orthorhombic Al$_{3}$Ga$_{2}$NP$_{4}$ (Imm2, no. 44); r2SCAN; enthalpy of formation -0.63 eV per atom
VS2N3Br2 (P-1), neutral Br vacancy (1-fold site), 32-atom cell, from the pure elements; r²SCAN+D3(BJ); formation energy 1.44 eV
monoclinic As$_{4}$Ca$_{5}$P$_{4}$ (C2/m, no. 12), (010) surface, 18.1 Å thick film; r²SCAN+D3(BJ); EA 2.38 eV
tetragonal Ir$_{2}$LaScTi (I$\bar{4}$m2, no. 119); r2SCAN; average volume per atom 21.0 Å³/atom
tetragonal GeLaPPd (P4/nmm, no. 129), (100) surface, 10.4 Å thick film; vdW-DF-cx; work function φ 3.53 eV
Rh3Al (I4/mmm), (100) surface, 7.6 Å film; LDA (remark: doubtful: it includes the strain energy of another functional's geometry); surface energy γ 2.83 J/m^2
tetragonal La$_{2}$Rh$_{4}$Sb$_{3}$Zr (P$\bar{4}$m2, no. 115), neutral Sb vacancy defect ($\mathrm{Vac_{Sb}}$) (4-fold site), supercell of 30 atoms; r2SCAN; average DOS within approximately ±0.4 eV of the Fermi level 0.692 states/eV per atom
Y6SbTe3S2 (C2/m); PET-MAD-S 1.6 (machine-learned potential); Hill shear modulus 34.94 GPa; isotropic Young's modulus in the Voigt–Reuss–Hill (VRH) scheme 89.00 GPa; ν$_{H}$ 0.274; aggregate compressional wave velocity V$_{P}$ 4.421 km s⁻¹; polycrystalline shear wave velocity 2.467 km s⁻¹; Debye temperature derived from elastic moduli 274.1 K
CdSnWO6 (P42nm); HSE06; computed VBM–CBM gap 3.68 eV
monoclinic Al$_{2}$Bi$_{2}$Hf$_{3}$Pt$_{4}$Zr (C2, no. 5); PBEsol; enthalpy of formation -0.88 eV per atom
tetragonal SrTe$_{3}$ (P$\bar{4}$2$_{1}$m, no. 113); optB88-vdW; computed maximum gap around the Fermi energy 0.574 eV; computed E$_{gap}$ (HOMO-LUMO) 0.574 eV
tetragonal CaIrSn (P4/nmm, no. 129), (100) surface, 8.8 Å thick film; r2SCAN; average DOS within approximately ±0.2 eV of the Fermi level 0.403 states/eV per atom